Within B2GP-PLYP-D3(BJ)//ωB97X-D3(BJ), the electron-induced dipolar dissociation of gaseous BBr₂(SH) into BBr₂⁺ and SH⁻ (remark: not checked against measurements) is found to have a thermochemical threshold energy at 0 K of 9.29 eV.
Within ωB97M-V//ωB97X-D3(BJ), dissociative electron capture by gaseous WCl₄(NH₂) to give WCl₃(NH₂) + Cl⁻ (remark: not checked against measurements) is found to have a thermochemical threshold energy at 0 K of -0.34 eV.
Within PBE0-D3(BJ)//ωB97X-D3(BJ), electron-impact cracking of TiCl₂Br gas to TiClBr⁺ + Cl + 2e⁻ (remark: not checked against measurements) is found to have a thermochemical threshold energy at 0 K of 12.45 eV.
Within PBE0-D3(BJ)//ωB97X-D3(BJ), the gas-phase dissociative electron attachment e⁻ + Zr(OEt) → Zr⁻ + OEt (remark: not checked against measurements; an atom's spin-orbit lowering may be too small; a structure keeps a stray imaginary mode) is found to have a thermochemical threshold energy at 0 K of 4.09 eV.
dissociative electron attachment to gas-phase ZrF(OH)₃ forming OH⁻ and ZrF(OH)₂ was studied in CCSD(T)//ωB97X-D3(BJ) (remark: not checked against measurements), where its thermochemical threshold energy at 0 K equals 3.70 eV.
Within B2GP-PLYP-D3(BJ)//ωB97X-D3(BJ), the AlCl₂⁺ + OCH₂CF₃ + 2e⁻ channel in electron ionization of gas-phase AlCl₂(OCH₂CF₃) (remark: not checked against measurements) is found to have a thermochemical threshold energy at 0 K of 12.86 eV.
the gas-phase dissociative electron attachment e⁻ + B(CF3)Cl2 → BCl2⁻ + CF3 was studied in r²SCAN-D4//ωB97X-D3(BJ) (remark: not checked against measurements), where its thermochemical threshold energy at 0 K equals 2.84 eV.
the Os(OH)₂⁺ + OH + 2e⁻ channel in electron ionization of gas-phase Os(OH)₃ was studied in ωB97M-V//ωB97X-D3(BJ) (remark: not checked against measurements; includes a large, rough spin-orbit shift; a ground state's spin is unsure), where its thermochemical threshold energy at 0 K equals 11.51 eV.
the gas-phase reaction of a free electron with CH₂FCH=CH₂ to produce the negative ion CH₂FCHCH⁻ and one H atom (parent molecule: 3-fluoropropene) was studied in B2GP-PLYP-D3(BJ)//ωB97X-D3(BJ) (remark: not checked against measurements), where its thermochemical threshold energy at 0 K equals 3.54 eV.
Within r²SCAN-D4//ωB97X-D3(BJ), dissociative electron attachment to gas-phase Se(OH)₂ forming OH⁻ and Se(OH) (remark: not checked against measurements) is found to have a thermochemical threshold energy at 0 K of 1.19 eV.
Within PBE0-D3(BJ)//ωB97X-D3(BJ), the gas-phase ion-pair formation e⁻ + Zn(NHMe) → Zn⁺ + NHMe⁻ + e⁻ (remark: not checked against measurements) is found to have a thermochemical threshold energy at 0 K of 9.68 eV.
Within ωB97M-V//ωB97X-D3(BJ), ion-pair production in the gas phase (e + SiCl₂(OH₂) → H₂O⁺ + SiCl₂⁻ + e) (remark: not checked against measurements) is found to have a thermochemical threshold energy at 0 K of 11.87 eV.
the I⁻ + SiClI⁺ ion-pair channel of gas-phase SiClI₂ under electron impact was studied in r²SCAN-D4//ωB97X-D3(BJ) (remark: not checked against measurements), where its thermochemical threshold energy at 0 K equals 7.60 eV.
Within PBE0-D3(BJ)//ωB97X-D3(BJ), electron-impact cracking of NiCl₂ gas to NiCl⁺ + Cl + 2e⁻ (remark: not checked against measurements) is found to have a thermochemical threshold energy at 0 K of 12.95 eV.
the gas-phase dissociative electron attachment e⁻ + Sn(SiCl3)Cl3 → Sn(SiCl3)Cl2 + Cl⁻ was studied in ωB97M-V//ωB97X-D3(BJ) (remark: not checked against measurements), where its thermochemical threshold energy at 0 K equals 0.05 eV.
the gas-phase dissociative electron attachment e⁻ + Ru(CNMe) → Ru + CNMe⁻ (as loosely held pieces) (CNMe: methyl isocyanide) was studied in CCSD(T)//ωB97X-D3(BJ) (remark: not checked against measurements; some of this molecule's thresholds have a large triples correction; an atom's spin-orbit lowering may be too small), where its thermochemical threshold energy at 0 K equals 1.92 eV.